Simulation summary

diamond cubic Si (space group Fd-3m), interstitial Y, charge +2, spin 1/2, about C3v symmetry, nucleus: Y with 10 Si at 2.55 to 2.87 Å, part of the defect and with the most spin by PBEsol on HSE06 geometries → atomic spin population (Voronoi partitioning) 0.128 electrons
gas-phase dissociation CrF5⁺ (in loosely held pieces) → CrF4⁺ + F by ωB97M-V//ωB97X-D3(BJ) (remark: not checked against measurements; a ground state's spin is unsure; spin-contaminated) → energy change on dissociation at 0 K 0.15 eV
hexagonal NbN (space group P-6m2), vacancy-mediated migration of Si, substitutional on the Nb site, paired with a Nb vacancy, chemical potentials limited by the elemental phases or spontaneous vacancy formation, competing compounds neglected by r²SCAN (remark: this method missed its lab check; diffusion in real samples may be far faster) → Nb-rich activation energy for diffusion via equilibrium vacancies 5.64 eV, N-rich activation energy for diffusion via equilibrium vacancies 2.99 eV
B-Ta2O5 (space group C2/c), Li-on-Ta substitution (Li_Ta) by r²SCAN (remark: this charge state isn't settled) → shortest Li–O bond length, q = -1 1.95 Å, displacement of Li from the lattice site in charge state -1 0.38 Å, shortest Li–O bond length, q = -4 1.92 Å, displacement of Li from the lattice site in charge state -4 0.06 Å
H2S adsorbed on bare anatase TiO2(001), coverage 0.78 per nm², reacted: split into SH (on Ti) and H (on O), 1 S-H bond opened by RPBE-D3//r2SCAN+rVV10 (remark: not checked against measurements; the real surface's reconstruction is left out; other products may be lower) → reaction energy for chemisorption from the gas, with reaction at the surface (negative = exothermic) -1.41 eV
tetragonal MoSi2 (space group I4/mmm), unsupported 0.68-nm-thick nanosheet with (110) faces, made, 3 atomic layers thick, top surface covered by an ordered hydrogen overlayer at 5.6 atoms nm⁻², T = 300 K, current ∥ [1-10] by RPBE on rescaled r2SCAN geometries (remark: not checked against measurements) → ballistic conductance per unit width at E − EF = -0.2 eV 5.12 G₀/nm, ballistic conductance per unit width at E − EF = -0.1 eV 3.69 G₀/nm, ballistic conductance per unit width at E − EF = +0.1 eV 3.47 G₀/nm, ballistic conductance per unit width at E − EF = +0.2 eV 4.27 G₀/nm
CCHCCHCO adsorbed on Ru(0001) by optB88-vdW//rev-vdW-DF2 (remark: the same calculation in rev-vdW-DF2 missed its lab check) → formation energy (gas-phase references: CH4, H2O, H2) 4.95 eV
Nb/o-ZrO2/Nb stack in short circuit ((001)-oriented Pca2_1 film, (110)-oriented metal), body-centred cubic Nb strained onto a film of 8 cation planes, atomically abrupt contacts, single-domain state, zero of polarisation at cubic fluorite by RPBE on r2SCAN+rVV10 geometries (remark: the same calculation in HSE06 missed its lab check) → electron barrier height for polarization directed away from the interface 0.84 eV, conduction-band offset from the electrode Fermi level (P toward the interface) 0.59 eV, hole barrier Φh at the interface with negative bound polarization charge 3.12 eV, p-type SBH (polarization into the interface) 3.37 eV
I adlayer on the mixed Hf/N-terminated HfN(100) surface, surface cell area 1.03 nm² by RPBE//rev-vdW-DF2 (remark: not checked against measurements; lies above a mixture of thinner and denser layers in rev-vdW-DF2; the program warned about an electronic state) → E_form per adsorbate (mean, 6.8 nm⁻², I2(g) reference) -1.53 eV
gas-phase PtCl2(CO) fragmenting into PtCl(CO) and atomic chlorine by B2GP-PLYP-D3(BJ)//ωB97X-D3(BJ) (remark: not checked against measurements) → bond strength (BDE, 0 K) 2.54 eV
SiF4 adsorbed on Si-terminated PtSi(011) (axes b < a < c) by r2SCAN+rVV10//rev-vdW-DF2 (remark: the same calculation in rev-vdW-DF2 missed its lab check on binding energies) → free energy of adsorption with harmonic vibrational contributions at 200 °C and 10 Pa 0.80 eV, free energy of adsorption with harmonic vibrational contributions at 300 °C and 10 Pa 1.01 eV, free energy of adsorption with harmonic vibrational contributions at 400 °C and 10 Pa 1.21 eV
clean Mo(110) surface, reaction [C4H9S]* + Ru(tmm)(CO)3 → [C4H9S]Ru(tmm)(CO)2* + CO (Ru(tmm)(CO)3 = tricarbonyl(trimethylenemethane)ruthenium) at a full inhibitor layer of butanethiol (bound by BuSH → C4H9S* + ½ H2; 5.9 per nm²), less one molecule per cell,, 1.54 nm² supercell by optB88-vdW//r2SCAN+rVV10 (remark: not checked against measurements; from a constrained structure, not a true saddle; the top may be a constrained point on the way into the layer) → ΔE‡ relative to the separated reactants 1.30 eV
gaseous TaCl4(NSi2H6), name: tetrachloro(disilylamido)tantalum by ωB97X-D3(BJ) → maximum Cl-Ta-N angle 114 deg
cubic MgO (space group Fm-3m), B–vacancy defect pair (B_Mg–V_Mg), global-minimum configuration found for each charge state by HSE (remark: not checked against measurements) → relaxation volume in charge state 0 1.5 Å³
α-Al2O3 (space group R-3c), C on Al's site next to a vacancy of Al, charge +2, spin 2, about C1 symmetry, nucleus: O with 4 Al at 1.86 to 2.06 Å, 2.41 Å from the atom with the most spin by r2SCAN on HSE06 geometries (remark: the ground state is unsure) → ¹⁷O quadrupole coupling constant -1.34 MHz, atomic spin population (Voronoi partitioning) 0.182 electrons
Mo in place of one Rh atom 0.7 Å below the stepped Rh(211) surface by BEEF-vdW on rescaled rev-vdW-DF2 geometries (remark: the same calculation in rev-vdW-DF2 missed its lab check on pure metals) → substitutional formation energy E_form (Mo supplied by solid molybdenum, Rh removed to solid rhodium) -0.61 eV, segregation energy E_seg with respect to the same type of site at a depth of 4.5 Å (negative if this site is favoured) 0.19 eV